## MgPdF4 [No. 82]
r²SCAN results
mass per unit volume: 4.23 g/cm³
signed distance to the hull of all other phases (positive above): 168 meV/atom
E_coh per atom: 4.01 eV/atom

## Nb5SeS [I4mm]
r²SCAN results
mass per unit volume: 7.41 g/cm³
signed distance to the hull of all other phases (positive above): 26 meV/atom
E_coh per atom: 5.96 eV/atom
electronic density of states at the Fermi level N(E_F): 0.65 per eV per atom

## LiRh2P2 [No. 115]
r²SCAN results
mass per unit volume: 5.11 g/cm³
E_coh per atom: 4.58 eV/atom
electronic density of states at the Fermi level N(E_F): 0.275 per eV per atom

## CaPtSi3 [No. 35]
r²SCAN results
mass per unit volume: 5.73 g/cm³
E_coh per atom: 5.00 eV/atom
electronic density of states at the Fermi level N(E_F): 0.264 per eV per atom